Calculated properties

We ran DFT-r2SCAN on V2O4F in No. 59 and found that its maximum atomic magnetic moment μ_max is 0.35 μ_B, its saturation magnetic polarisation Js is 0.00 T, its magnitude of the spin polarisation P at the Fermi energy is 0.0 % and its energy of the lowest non-ferromagnetic order relative to the ferromagnetic state is -5 meV per magnetic atom.

When titanium disulfide (TiS2) in No. 72 is calculated with r²SCAN+rVV10, the net magnetic moment μ is 0.00 μB per atom.

When RbLiBeF4 in No. 173 is calculated with DFT-r2SCAN, the ρ_calc is 2.93 g/cm3, the energy relative to competing phases is -5 meV/atom and the E_coh per atom is 4.71 eV/atom.

We ran r²SCAN+U+rVV10 on CoMn2O4 in Cm and found that its ΔHf is -1.80 eV/atom.